First-principles data

[r2SCAN] tetragonal Sr2PdNi3As4 (P-4m2), neutral missing Ni atom (VNi) (4-fold site), 30 atoms per supercell: DOS within ~0.4 eV of E_F = 0.540 states/eV per atom